DFT results

crystal, symmetry, method, result
TiTaGaC, No. 187, DFT (r2SCAN), plasma frequency 3.29 eV; rms Fermi velocity 4.51 ×10⁵ m/s; resistivity times mean free path 22.2 ×10⁻¹⁶ Ω m²; lowest plasma frequency 2.65 eV; highest plasma frequency 3.56 eV; resistivity times mean free path along best axis 20.6 ×10⁻¹⁶ Ω m²
Gd4Ru6O19, No. 197, DFT (r2SCAN), plasma frequency 0.81 eV; rms Fermi velocity 1.15 ×10⁵ m/s; resistivity times mean free path 97.9 ×10⁻¹⁶ Ω m²; spin polarisation of current -100 %
Hf3Ta3FeGa2, No. 189, DFT (r2SCAN), plasma frequency 4.09 eV; rms Fermi velocity 4.28 ×10⁵ m/s; resistivity times mean free path 13.2 ×10⁻¹⁶ Ω m²; lowest plasma frequency 1.99 eV; highest plasma frequency 6.50 eV; resistivity times mean free path along best axis 5.42 ×10⁻¹⁶ Ω m²
Sr4Ca5, No. 139, DFT (r2SCAN), plasma frequency 3.18 eV; rms Fermi velocity 4.16 ×10⁵ m/s; resistivity times mean free path 22.4 ×10⁻¹⁶ Ω m²; lowest plasma frequency 3.10 eV; highest plasma frequency 3.34 eV; resistivity times mean free path along best axis 21.1 ×10⁻¹⁶ Ω m²
Ca6AuZn5, No. 65, DFT (r2SCAN), plasma frequency 5.10 eV; rms Fermi velocity 6.30 ×10⁵ m/s; resistivity times mean free path 12.9 ×10⁻¹⁶ Ω m²; lowest plasma frequency 4.74 eV; highest plasma frequency 5.50 eV; resistivity times mean free path along best axis 11.4 ×10⁻¹⁶ Ω m²
LiPd6Bi, No. 123, DFT (r2SCAN), plasma frequency 3.76 eV; rms Fermi velocity 3.73 ×10⁵ m/s; resistivity times mean free path 16.1 ×10⁻¹⁶ Ω m²; lowest plasma frequency 3.66 eV; highest plasma frequency 3.95 eV; resistivity times mean free path along best axis 16.0 ×10⁻¹⁶ Ω m²
Ba2Rh2Ge, No. 15, DFT (r2SCAN), plasma frequency 2.56 eV; rms Fermi velocity 3.01 ×10⁵ m/s; resistivity times mean free path 25.5 ×10⁻¹⁶ Ω m²; lowest plasma frequency 1.80 eV; highest plasma frequency 3.18 eV; resistivity times mean free path along best axis 17.7 ×10⁻¹⁶ Ω m²
CaMgGa, P-62m, DFT (r2SCAN), plasma frequency 4.10 eV; rms Fermi velocity 5.15 ×10⁵ m/s; resistivity times mean free path 16.1 ×10⁻¹⁶ Ω m²; lowest plasma frequency 3.30 eV; highest plasma frequency 5.36 eV; resistivity times mean free path along best axis 10.6 ×10⁻¹⁶ Ω m²
Sc4NiPd2Ag, No. 166, DFT (r2SCAN), plasma frequency 5.24 eV; rms Fermi velocity 5.30 ×10⁵ m/s; resistivity times mean free path 10.0 ×10⁻¹⁶ Ω m²; lowest plasma frequency 5.07 eV; highest plasma frequency 5.32 eV; resistivity times mean free path along best axis 9.71 ×10⁻¹⁶ Ω m²
SrAg2MnS4, No. 121, DFT (r2SCAN), plasma frequency 1.56 eV; rms Fermi velocity 2.43 ×10⁵ m/s; resistivity times mean free path 55.8 ×10⁻¹⁶ Ω m²; lowest plasma frequency 1.22 eV; highest plasma frequency 1.71 eV; resistivity times mean free path along best axis 47.6 ×10⁻¹⁶ Ω m²
BaCu2In5, No. 71, DFT (r2SCAN), plasma frequency 4.65 eV; rms Fermi velocity 7.79 ×10⁵ m/s; resistivity times mean free path 18.7 ×10⁻¹⁶ Ω m²; lowest plasma frequency 4.09 eV; highest plasma frequency 5.36 eV; resistivity times mean free path along best axis 14.7 ×10⁻¹⁶ Ω m²
Cu2CoCl5, No. 8, r²SCAN+U+rVV10, plasma frequency 0.44 eV; rms Fermi velocity 2.71 ×10⁵ m/s; resistivity times mean free path 737 ×10⁻¹⁶ Ω m²; lowest plasma frequency 0.05 eV; highest plasma frequency 0.69 eV; resistivity times mean free path along best axis 325 ×10⁻¹⁶ Ω m²
Y5In, No. 123, DFT (r2SCAN), plasma frequency 2.96 eV; rms Fermi velocity 3.68 ×10⁵ m/s; resistivity times mean free path 21.3 ×10⁻¹⁶ Ω m²; lowest plasma frequency 1.09 eV; highest plasma frequency 3.54 eV; resistivity times mean free path along best axis 15.0 ×10⁻¹⁶ Ω m²
Ni2RhPt8, No. 2, DFT (r2SCAN), plasma frequency 3.88 eV; rms Fermi velocity 2.75 ×10⁵ m/s; resistivity times mean free path 10.6 ×10⁻¹⁶ Ω m²; lowest plasma frequency 3.56 eV; highest plasma frequency 4.16 eV; resistivity times mean free path along best axis 9.45 ×10⁻¹⁶ Ω m²
Fe2MoAl, No. 123, DFT (r2SCAN), plasma frequency 2.48 eV; rms Fermi velocity 2.17 ×10⁵ m/s; resistivity times mean free path 18.9 ×10⁻¹⁶ Ω m²; lowest plasma frequency 2.27 eV; highest plasma frequency 2.58 eV; resistivity times mean free path along best axis 18.5 ×10⁻¹⁶ Ω m²
CaPd3As, No. 74, DFT (r2SCAN), plasma frequency 3.61 eV; rms Fermi velocity 5.48 ×10⁵ m/s; resistivity times mean free path 22.3 ×10⁻¹⁶ Ω m²; lowest plasma frequency 3.48 eV; highest plasma frequency 3.74 eV; resistivity times mean free path along best axis 18.8 ×10⁻¹⁶ Ω m²